DFT results

Within transition-state theory on r²SCAN+rVV10, the reaction Si (second layer) + Ge (top layer) → Si (top layer) + Ge (second layer) (direct exchange between the top two layers; the two bonded atoms swap places directly, with no adatom or vacancy to help) on clean Ge-terminated Si(001)-(2×1) (periodic surface cell, 2.36 nm²) (remark: not checked against measurements) is found to have a log10 of the rate constant in s⁻¹ at 400 °C of 0.2, a log10 of the rate constant in s⁻¹ at 600 °C of 3.3, a log10 of the rate constant in s⁻¹ at 800 °C of 5.3 and a log10 of the rate constant in s⁻¹ at 1000 °C of 6.6. Within r²SCAN-D4//ωB97X-D3(BJ), dissociative ionization of gas-phase CoCl<sub>3</sub> by electron impact to give CoCl<sub>2</sub>⁺ + Cl + 2e⁻ (remark: not checked against measurements) is found to have a thermodynamic energy threshold E<sub>thr</sub> at 0 K of 12.49 eV.